When hexagonal Zr₂SiC in No. 194 is calculated with r2SCAN, the energy of formation is -0.84 eV per atom.
We ran r2SCAN+U on KMnZrF7 in Cmcm and found that its energy of formation is -3.58 eV per atom.
When As (γ yellow) is measured, the formation enthalpy is 3.53 kcal/mol (298 K). We ran PBE on tetragonal As in No. 139 and found that its energy of formation is 0.11 eV per atom.
We ran optB86b-vdW on rhombohedral LuBiSeS₂ in No. 160 and found that its energy of formation is -1.22 eV per atom.
We ran optB86b-vdW on K4PdS3 in Immm and found that its energy of formation is -0.95 eV per atom.
We ran r2SCANh on tetragonal NaInTe₂ in No. 140 and found that its energy of formation is -0.78 eV per atom.
We ran r2SCAN+rVV10 on hexagonal SrZnSi in No. 194 and found that its energy of formation is -0.52 eV per atom.
When trigonal SrCu₂S₂ in No. 164 is calculated with r2SCAN+rVV10, the energy of formation is -1.09 eV per atom.